With HSE06, we obtain for the (010) surface of BaBi2O6 [Fddd] (6.1 Å film) a calculated lowest direct band-gap energy E_dir of 2.866 eV. Experiment gives bulk BaBi2O6 (P-31m) an optical gap of 2.6 eV (diffuse reflectance).
With optPBE-vdW, we obtain for Pb incorporated on the Y sublattice (Pb(Y)) in Y2AsSb [R-3m, no. 166] (sublattice concentration 1/14) (remark: doubtful: it includes the strain energy of another functional's geometry) an energy of substitution of 3.49 eV.
With r2SCAN, we obtain for Rh4Co [R-3m] (remark: doubtful) a formation energy from the elements of 0.02 eV per atom.
With r2SCAN, we obtain for the (100) IrAu2Zn5 surface [I4/mmm, no. 139] (8.0 Å slab) (remark: doubtful: the cells may differ in a second way, such as a distortion that only some of them made, so their differences needn't come from the stated change) a surface energy per unit area of 1.11 J m-2.
With PBEsol, we obtain for P incorporated on the Se sublattice (P(Se)) in a sheet of Hf2S3Se (sublattice concentration 1/6) (remark: doubtful) a WF of 6.20 eV.
With SevenNet-l3i5 (machine-learned potential), we obtain for IrPdCo2Si2 [P4mm, no. 99] a volume of 12.6 Å^3/atom.
With PBEsol, we obtain for HfZr5Au2N2 [I4/mmm, no. 139] a formation energy from the elements of -1.07 eV per atom.
Calculations on a neutral Ni monovacancy (V(Ni)) (next to 3 As) in La2Ni2AsP [P-6m2, no. 187] (24-atom host supercell, chemical potentials taken from the elemental phases) with PBEsol yield an energy of formation of 0.75 eV.
With HSE06, we obtain for the (11-20) surface of InGaF6 [R-3] (12.9 Å film) a calculated bandgap energy of 5.43 eV.
With PBEsol, we obtain for the (110) V5Cr3 surface [P4/mmm, no. 123] (4.1 Å slab) (remark: doubtful) a density of states within about 0.2 eV of the Fermi energy of 1.706 states/eV per atom.
Calculations on a neutral Hf-on-Ti antisite in Hf2Ti2N3 [P-1] (35-atom cell) with r²SCAN+SOC yield a density of states within about 0.4 eV of the Fermi energy of 0.402 states/eV per atom.
With MN12-SX, we obtain for a neutral P-on-Ga antisite defect (P(Ga)) (site 2 of 3) in Ga3Al4P6As [Cm, no. 8] (28-atom host supercell) a calculated max. energy gap near EF of 1.147 eV and a calculated gap between the highest occupied and lowest unoccupied levels of 0.304 eV.
Calculations on a neutral native P interstitial (P(i)) in In3GaP4 [Pmm2, no. 25] (32-atom host supercell, chemical potentials taken from the elemental phases) with PBEsol yield an energy of formation of 2.63 eV.
With vdW-DF2, we obtain for In3Ga2N5 [Imm2] a calculated max. energy gap near EF of 0.257 eV and a calculated gap between the highest occupied and lowest unoccupied levels of 0.257 eV.
Calculations on Ni incorporated on the Pt sublattice (Ni(Pt)) (12-fold site) in CaPt7Bi2P2 [I4/mmm, no. 139] (sublattice concentration 1/14) with r2SCAN yield an energy of substitution of 1.17 eV.
Calculations on a neutral Fr vacancy (7-fold site) in Fr2Se3 [Cc] (30-atom cell, Se-rich) with HSE06 (remark: doubtful: it includes the strain energy of another functional's geometry) yield an energy of formation of 0.59 eV.
Calculations on the (100) FeIr2Rh surface [I4/mmm, no. 139] (7.6 Å slab) with HSE06 yield a density of states within about 0.2 eV of the Fermi energy of 0.556 states/eV per atom, a DOS spin polarization near EF of -12.28 % and a largest local spin magnetic moment μ_spin of 3.629 μ_B.
With r2SCAN, we obtain for the (11-20) InGa3AsSb3 surface [R3m, no. 160] (8.6 Å slab) a surface energy per unit area of 0.45 J m-2.
Calculations on Co incorporated on the Cr sublattice (Co(Cr)) (site 2 of 3) in rhombohedral Cr2Se3 (x_Co = 25%) with rSCAN yield a density of states within about 0.4 eV of the Fermi energy of 0.434 states/eV per atom, a DOS spin polarization near EF of 41.37 %, a net μ_spin per cell of 9.137 μ_B and a largest local spin magnetic moment μ_spin of 3.127 μ_B.
With MS1, we obtain for a neutral Ga monovacancy (V(Ga)) (site 1 of 2) in InGa2Al3Sb6 [Pm, no. 6] (48-atom host supercell) a calculated max. energy gap near EF of 0.742 eV and a calculated gap between the highest occupied and lowest unoccupied levels of 0.000 eV.
Calculations on the (10-10) FeCo8Ni3 surface [P-31m, no. 162] (11.1 Å slab) with HSE06 yield a largest local spin magnetic moment μ_spin of 3.259 μ_B.
Calculations on Sb incorporated on the Ge sublattice (Sb(Ge)) in Hf3GeN2 [P63/mmc, no. 194] (x_Sb = 25%) with r2SCAN yield a lattice parameter a of 3.198 Å, a unit-cell edge length c of 19.17 Å, a mean distance between the dopant and its 12 nearest neighbours of 3.089 Å and a volume change per atom of 1.739 %.
Calculations on a (11-20) surface slab of SrRh2Zn (film thickness ~11 Å, plane indexed on the ordered lattice) with vdW-DF3-opt1 yield a WF of 4.02 eV.
Calculations on the (100) LaCu2GaSn surface [P4/nmm, no. 129] (4.4 Å slab) with HISS yield a density of states within about 0.2 eV of the Fermi energy of 0.629 states/eV per atom.